First-principles data

formula & system & theory & remark & momentum-transfer cross section (at 100 eV) [Å²] & momentum-transfer cross section (at 300 eV) [Å²] \\
\hline
pair of neutral Os and Pt atoms in vacuum & lowest state found, classical two-body scattering using the repulsive portion of V(R), COM collision energy & scalar-relativistic MP2 & not checked against measurements; less sure, as one determinant describes the pair poorly; far from CCSD(T), as second order isn't enough & 5.30 & 3.67 \\